## Al2TeSe, I substituting for Te in a sheet, 1 in 9
hybrid DFT (HSE06) results
remark: doubtful
electron affinity: 3.52 eV

## rhombohedral YScO₃(112̄0) surface (R3c), 11.1 Å thick layer
DFT (PBEsol) results
ionization potential: 5.92 eV